[DFT-LDA] Br5Cs3Zn in I4/mcm, tetragonal, -1.5% biaxial strain in the (001) plane: mean electron mass = 0.35 electron masses
[SevenNet-0 (machine-learned potential)] BrGa2P in P4/mmm, tetragonal: energy of formation = 0.05 eV per atom
[GGA-PBE] PbSn4Se5 in I4/mmm, +2.4% uniaxial strain along [100], other dimensions held: computed band gap = 0.00 eV
[r²SCAN] gamma''-iron mononitride: density of states within about 0.2 eV of the Fermi level = 0.579 states/eV per atom, mean Fermi velocity = 4.020 10⁵ m/s